Simulation summary

MS1 predicts that a neutral Zn vacancy (site 1 of 3) in Sr5Zn6 (space group Cmmm) (33-atom cell, Sr-rich) (remark: doubtful: it includes the strain energy of another functional's geometry) has a defect formation energy of 0.31 eV.
PBEsol gives a Ni-for-Al substitution (NiAl) in Rh2O3(II)-type Al₂O₃ (1 out of 16) a theoretical widest gap near the Fermi level of 2.954 eV and a theoretical gap between filled and empty levels of 0.453 eV. Experiment gives undoped Al2O3 (α (sapphire), R-3c) a band gap of 8.8 eV.
AM05 gives a neutral In monovacancy (VIn) (site 2 of 8) in monoclinic ordered InP₀.₆₂₅Sb₀.₃₇₅ (space group No. 8) (supercell of 32 atoms) a theoretical gap between filled and empty levels of 0.000 eV.
PET-OMat-S (machine-learned potential) predicts that the (11-20) surface of Ba2AgAuAs2 (space group P-6m2) (4.5 Å film) has a surface energy of 0.55 J/m2.